Calculated properties

Q: What does r2SCAN give for CuY3GeSe7 (space group P63, no. 173)?
A: The high-frequency dielectric constant ε_∞ (r2SCAN) is 8.40.

Task: estimate the the study of a defect (r2SCAN, against HSE06's band edges) result for a Cu interstitial defect in SnZn2SiP4 (space group I-4, no. 82).
Answer: ΔH_f of the defect at E_F = E_VBM + E_g/2 in its most favorable growth limit 1.39 eV and formation energy of the interstitial with the Fermi level at midgap, referenced to the pure element 1.39 eV

Q: What does HSE06 give for Hg3TeS2 (space group Cc, no. 9)?
A: The magnetic moment is 0.0 μB per atom.

Q: What does r2SCAN give for TaNiSr2O6 (space group I4/m, no. 87)?
A: The average volume per atom is 12 A^3/atom.

Task: estimate the LDA result for Ti3SiN (space group Cmcm).
Answer: G 123 GPa and Young's modulus 306 GPa

Task: estimate the r2SCAN result for a (100) slab of Ga16Ir7Sc6 (space group Fm-3m, no. 225).
Answer: γ_surf 1.4 J/m^2

Task: estimate the RPBE result for the (11-22) surface of Zr5Sn3P (space group P63/mcm).
Answer: adsorption energy of atomic hydrogen at the GGA-RPBE level -0.911 eV

Task: estimate the r2SCAN+U result for Ca12Fe8Zr8SnSi3O48 (space group I-4).
Answer: volumetric mass density 4.28 g/cc and E_hull (compound itself excluded from the hull) 11 meV atom⁻¹